compound, symmetry, system, method, remark, result, measured
GaAl3PAs3, Amm2, "Ge substituting for As (next to 4 Al), 1 in 18", DFT (PBEsol), doubtful: it relaxed to a cell whose proportions differ from the given one's by over 8%, energy of substitution 1.9 eV, -
Sc₆PAs₅ (010), "C2/m, no. 12", d_slab = 11.4 Å, DFT (r2SCAN), -, E_vac − EF 4.3 eV, -
Pd₈Cr (100), "I4/mmm, no. 139", d_slab = 8.2 Å, hybrid DFT (HSE06), not the ground state; doubtful, E_vac − EF 4.5 eV, -
WHfSi, "Pnma, no. 62", -, DFT (LDA), -, mean density of states in a window of roughly ±0.4 eV centred on EF 0.403 states/eV per atom, -
CoMn₂Cr, "P4/mmm, no. 123", -, DFT (r2SCAN), doubtful, net spin moment 1.3 μB/atom, -
VSiSb, "P4/nmm, no. 129", "Nb at the vanadium position, 1 of 8 replaced", MS1, -, mean density of states in a window of roughly ±0.4 eV centred on EF 0.229 states/eV per atom, -
Mo₈Ti (100), "I4/mmm, no. 139", d_slab = 9.4 Å, DFT (PBEsol), -, calculated energy band gap 0.0 eV, -
TaSrF₇ (010), "P2₁/m, no. 11", d_slab = 14.4 Å, DFT (PBEsol), -, surface energy γ 0.2 J/m², -
åkermanite-type CoBa₂Ge₂O₇, -, "neutral Co-on-Ge antisite, 24 atoms per supercell, pure elements as reference", hybrid DFT (HSE06), doubtful: it includes the strain energy of another functional's geometry, E_f 2.9 eV, -
TaHf₂Se₃Te₃, "Cm, no. 8", "sheet, 2 layers thick", rVV10, -, E_vac − EF 4.8 eV, -
Ag₄PdSr, "F4̄3m, no. 216", "neutral Pd-on-Ag antisite, 24-site supercell", DFT (PBEsol), -, mean density of states in a window of roughly ±0.4 eV centred on EF 0.291 states/eV per atom, -
Ag₂RhF₈, "C2/m, no. 12", -, hybrid DFT (HSE06), doubtful: it includes the strain energy of another functional's geometry, formation energy per atom -1.3 eV per atom, -
AlN, "R3m, no. 160", "As at the N position (site 2 of 5), 1 of 35 replaced", DFT (LDA), doubtful: it includes the strain energy of another functional's geometry, energy of substitution 6.1 eV, -
NiPt₂Co, -, "(100) film, ~9 Å slab cut parallel to {110} of the tetragonal parent structure, with Ru occupying the outermost Pt sites", HISS, -, net spin moment 1.4 μB/atom, -
SrMg2In9, P4/mmm, "Li substituting for Mg, 1 in 8", hybrid DFT (HSE06), doubtful, energy of substitution -0.4 eV, -
Zn₂Ni₃W (110), "P4/mmm, no. 123", d_slab = 11.3 Å, DFT (r2SCAN), -, E_vac − EF 4.6 eV, -
LaLi₃At₆, "C2, no. 5", "neutral Li monovacancy (site 3 of 3), 30 atoms per supercell, pure elements as reference", hybrid DFT (HSE06), doubtful: it includes the strain energy of another functional's geometry, E_f 3.3 eV, -
ordered Si₀.₅Ge₀.₅, "Pmma, no. 51", -, r2SCAN+rVV10, -, calculated max. energy gap near EF 0.572 eV; calculated energy gap between occupied and unoccupied states 0.572 eV, "Si0.5Ge0.5 (alloy, amorphous): optical gap = 1.45 eV (film, hydrogenated a-Si,Ge:H, about 50 at.% Ge, glow discharge, Tauc plot)"
Te₃SeO₈, "Pm, no. 6", -, r2SCAN+D3(BJ), -, CBM effective mass 0.91 m₀, -
Ca2N, R-3m, "O substituting for N, 1 in 16", MACE-MPA-0 (machine-learned potential), -, energy of substitution -3.7 eV, -
Hf₅N₄ (100), "I4/m, no. 87", d_slab = 10.6 Å, r2SCAN+D3(BJ), -, calculated energy band gap 0.0 eV, -
Al₂NiO₄ spinel, -, "Mg at the Al position, 1 of 8 replaced", DFT (r2SCAN), -, mean density of states in a window of roughly ±0.4 eV centred on EF 0.161 states/eV per atom; spin polarization near the Fermi level -99.29 %; total spin moment per cell 9 Bohr magnetons; largest local magnetic moment (spin contribution) 1.782 Bohr magnetons, -
Heusler Co₂MnSi, "Fm3̄m, no. 225", "Ir at the Co position, 1 of 16 replaced", DFT (PBEsol), -, energy of substitution 0.3 eV, -
VTe₂, "P6̄m2, no. 187", -, HSE06+D3(BJ), -, largest local magnetic moment (spin contribution) 1.820 Bohr magnetons, -
RbAuCdS2, Pcca, "(001) surface, 3.5 Å film", DFT (PBEsol), -, surface energy γ 0.3 J/m², -
ordered In₀.₅Al₀.₅P₀.₅Sb₀.₅, "R3m, no. 160", "neutral In-on-Al antisite (next to 3 P and 1 Sb), 32 atoms per supercell, pure elements as reference", SOGGA, doubtful: it includes the strain energy of another functional's geometry, E_f 0.0 eV, -
beta-Nb₂C (101̄0), -, d_slab = 15.6 Å, DFT (r2SCAN), -, E_vac − EF 3.5 eV, -
ThCl4, I41/a, "(101) surface, 11.5 Å film", r2SCAN+SOC, -, calculated energy band gap 4.2 eV, -
Bi₂BaO₆ (010), "Fddd, no. 70", d_slab = 8.1 Å, DFT (r2SCAN), -, EA 5.0 eV, -
AlCuCoIr, -, "(110) film, approximately 8 Å thick", HSE03, -, mean density of states in a window of roughly ±0.2 eV centred on EF 0.373 states/eV per atom; spin polarization near the Fermi level -2.03 %; largest local magnetic moment (spin contribution) 2.042 Bohr magnetons, -
Ca6SeTe5, C2/m, -, MACE-MPA-0 (machine-learned potential), -, cell volume per atom 32 Å3/atom, -
MnCaAsH, "P4/nmm, no. 129", "neutral Ca monovacancy, 32-site supercell", DFT (r2SCAN), -, mean density of states in a window of roughly ±0.4 eV centred on EF 0.401 states/eV per atom; spin polarization near the Fermi level -4.52 %; total spin moment per cell 33.58 Bohr magnetons; largest local magnetic moment (spin contribution) 4.109 Bohr magnetons, -